Computed values

TaHfAsP [P6$_3$mc]; PET-OMat-S (machine-learned potential); single-crystal elastic constant C44 127.0 GPa; Poisson's ratio (Hill) 0.288; longitudinal wave speed c$_L$ in a polycrystal 4.851 km s⁻¹; aggregate shear-wave velocity V$_S$ 2.648 km s⁻¹; Debye temperature Θ$_D$ from the average sound velocity 335.5 K
AgIn2AsTe2 [I-4m2]; PBEsol; single-crystal elastic constant C44 22.79 GPa; Poisson's ratio (Hill) 0.341; longitudinal wave speed c$_L$ in a polycrystal 3.459 km s⁻¹; aggregate shear-wave velocity V$_S$ 1.698 km s⁻¹; Debye temperature Θ$_D$ from the average sound velocity 180.0 K
Ga$_3$In$_4$Sb$_3$As$_4$ [R3m]; PET-OMAD-S (machine-learned potential); single-crystal elastic constant C44 21.21 GPa; Poisson's ratio (Hill) 0.297; empirically predicted hardness H$_V$ 3.486 GPa; longitudinal wave speed c$_L$ in a polycrystal 3.790 km s⁻¹; aggregate shear-wave velocity V$_S$ 2.038 km s⁻¹; Debye temperature Θ$_D$ from the average sound velocity 221.9 K
ordered Mg$_{0.2}$Hg$_{0.8}$S$_{0.2}$Se$_{0.8}$ [R3m]; PET-OMAD-S (machine-learned potential); single-crystal elastic constant C44 11.30 GPa; Poisson's ratio (Hill) 0.380; longitudinal wave speed c$_L$ in a polycrystal 3.089 km s⁻¹; aggregate shear-wave velocity V$_S$ 1.360 km s⁻¹; Debye temperature Θ$_D$ from the average sound velocity 151.4 K
Ti2FeIr2NiAl2 [P-4m2]; MACE-MPA-0 (machine-learned potential); single-crystal elastic constant C44 110.0 GPa; Poisson's ratio (Hill) 0.343; longitudinal wave speed c$_L$ in a polycrystal 5.462 km s⁻¹; aggregate shear-wave velocity V$_S$ 2.669 km s⁻¹; Debye temperature Θ$_D$ from the average sound velocity 373.7 K
NaSrRhF6 [P312]; PET-MAD-S 1.6 (machine-learned potential); single-crystal elastic constant C44 36.59 GPa; Poisson's ratio (Hill) 0.344; longitudinal wave speed c$_L$ in a polycrystal 4.578 km s⁻¹; aggregate shear-wave velocity V$_S$ 2.232 km s⁻¹; Debye temperature Θ$_D$ from the average sound velocity 302.1 K
Pd2NiRu5 [I4/mmm]; PET-OMat-S (machine-learned potential); single-crystal elastic constant C44 144.8 GPa; Poisson's ratio (Hill) 0.295; longitudinal wave speed c$_L$ in a polycrystal 5.822 km s⁻¹; aggregate shear-wave velocity V$_S$ 3.139 km s⁻¹; Debye temperature Θ$_D$ from the average sound velocity 435.0 K
intermetallic MgZrIrAl [F-43m]; r2SCAN; single-crystal elastic constant C44 102.8 GPa; Poisson's ratio (Hill) 0.305; longitudinal wave speed c$_L$ in a polycrystal 5.366 km s⁻¹; aggregate shear-wave velocity V$_S$ 2.844 km s⁻¹; Debye temperature Θ$_D$ from the average sound velocity 371.4 K
intermetallic MnFe$_2$Zn$_4$ [R-3m]; MACE-MPA-0 (machine-learned potential); single-crystal elastic constant C44 35.99 GPa; Poisson's ratio (Hill) 0.369; longitudinal wave speed c$_L$ in a polycrystal 4.177 km s⁻¹; aggregate shear-wave velocity V$_S$ 1.905 km s⁻¹; Debye temperature Θ$_D$ from the average sound velocity 272.1 K
HfNa$_2$TeO$_6$ [R-3]; MACE-MPA-0 (machine-learned potential); single-crystal elastic constant C44 53.42 GPa; Poisson's ratio (Hill) 0.272; longitudinal wave speed c$_L$ in a polycrystal 5.965 km s⁻¹; aggregate shear-wave velocity V$_S$ 3.339 km s⁻¹; Debye temperature Θ$_D$ from the average sound velocity 479.9 K
TaGeSe2 [P-6m2]; PET-MAD-S 1.6 (machine-learned potential); single-crystal elastic constant C44 9.32 GPa; Poisson's ratio (Hill) 0.330
indium aluminum arsenide (In$_2$Al$_5$As$_7$) [I-4m2]; PET-OMat-S+D3(BJ) (machine-learned potential); single-crystal elastic constant C44 45.08 GPa; Poisson's ratio (Hill) 0.282; empirically predicted hardness H$_V$ 5.182 GPa; longitudinal wave speed c$_L$ in a polycrystal 5.102 km s⁻¹; aggregate shear-wave velocity V$_S$ 2.811 km s⁻¹; Debye temperature Θ$_D$ from the average sound velocity 322.1 K
ordered Cd$_{0.5}$Hg$_{0.25}$Zn$_{0.25}$Te [P-4m2]; PET-MAD-S 1.6 (machine-learned potential); single-crystal elastic constant C44 21.36 GPa; Poisson's ratio (Hill) 0.333; longitudinal wave speed c$_L$ in a polycrystal 3.132 km s⁻¹; aggregate shear-wave velocity V$_S$ 1.569 km s⁻¹; Debye temperature Θ$_D$ from the average sound velocity 162.5 K
tungsten arsenide (WAs$_2$) [P6$_3$/mmc]; HSE06; single-crystal elastic constant C44 70.36 GPa; Poisson's ratio (Hill) 0.292; longitudinal wave speed c$_L$ in a polycrystal 4.649 km s⁻¹; aggregate shear-wave velocity V$_S$ 2.518 km s⁻¹; Debye temperature Θ$_D$ from the average sound velocity 314.1 K
cesium indium sulfide (CsInS$_2$) [I-4m2]; PET-OMAD-S (machine-learned potential); single-crystal elastic constant C44 20.35 GPa; Poisson's ratio (Hill) 0.273; longitudinal wave speed c$_L$ in a polycrystal 3.601 km s⁻¹; aggregate shear-wave velocity V$_S$ 2.011 km s⁻¹; Debye temperature Θ$_D$ from the average sound velocity 218.4 K
TaTiNbAu [P4mm]; PET-OMat-S (machine-learned potential); single-crystal elastic constant C44 57.10 GPa; Poisson's ratio (Hill) 0.357; longitudinal wave speed c$_L$ in a polycrystal 4.258 km s⁻¹; aggregate shear-wave velocity V$_S$ 2.008 km s⁻¹; Debye temperature Θ$_D$ from the average sound velocity 258.1 K
lanthanum yttrium tin nitride (La$_2$YSnN) [P4/mmm]; PET-OMAD-S (machine-learned potential); single-crystal elastic constant C44 37.78 GPa; Poisson's ratio (Hill) 0.345; longitudinal wave speed c$_L$ in a polycrystal 3.959 km s⁻¹; aggregate shear-wave velocity V$_S$ 1.923 km s⁻¹; Debye temperature Θ$_D$ from the average sound velocity 221.5 K
magnesium rhodium oxide (MgRh$_2$O$_6$) [P-31m]; MACE-MPA-0 (machine-learned potential); single-crystal elastic constant C44 52.92 GPa; Poisson's ratio (Hill) 0.282; longitudinal wave speed c$_L$ in a polycrystal 5.981 km s⁻¹; aggregate shear-wave velocity V$_S$ 3.297 km s⁻¹; Debye temperature Θ$_D$ from the average sound velocity 487.6 K
tantalum gallium boride (Ta$_2$GaB) [P6$_3$/mmc]; PET-OMat-S (machine-learned potential); single-crystal elastic constant C44 132.9 GPa; Poisson's ratio (Hill) 0.243; longitudinal wave speed c$_L$ in a polycrystal 5.012 km s⁻¹; aggregate shear-wave velocity V$_S$ 2.921 km s⁻¹; Debye temperature Θ$_D$ from the average sound velocity 389.6 K
BiCa$_2$SbO$_6$ [R3]; SevenNet-0 (machine-learned potential); single-crystal elastic constant C44 51.05 GPa; Poisson's ratio (Hill) 0.314; longitudinal wave speed c$_L$ in a polycrystal 5.476 km s⁻¹; aggregate shear-wave velocity V$_S$ 2.849 km s⁻¹; Debye temperature Θ$_D$ from the average sound velocity 388.0 K
Ga$_4$BAs$_5$ [R3m]; GFN1-xTB (tight binding); single-crystal elastic constant C44 29.51 GPa; Poisson's ratio (Hill) 0.298; empirically predicted hardness H$_V$ 4.792 GPa; longitudinal wave speed c$_L$ in a polycrystal 4.666 km s⁻¹; aggregate shear-wave velocity V$_S$ 2.503 km s⁻¹; Debye temperature Θ$_D$ from the average sound velocity 298.0 K
intermetallic NbNi [P4/nmm]; PET-OMat-S (machine-learned potential); single-crystal elastic constant C44 67.59 GPa; Poisson's ratio (Hill) 0.384
PbH$_2$CdO$_2$Cl$_2$ [P3m1]; MACE-MPA-0 (machine-learned potential); single-crystal elastic constant C44 4.83 GPa; Poisson's ratio (Hill) 0.360; longitudinal wave speed c$_L$ in a polycrystal 2.538 km s⁻¹; aggregate shear-wave velocity V$_S$ 1.187 km s⁻¹; Debye temperature Θ$_D$ from the average sound velocity 152.3 K
Ta2PtGa3 [R-3m]; PET-OMat-S (machine-learned potential); single-crystal elastic constant C44 77.75 GPa; Poisson's ratio (Hill) 0.301; longitudinal wave speed c$_L$ in a polycrystal 4.573 km s⁻¹; aggregate shear-wave velocity V$_S$ 2.439 km s⁻¹; Debye temperature Θ$_D$ from the average sound velocity 323.5 K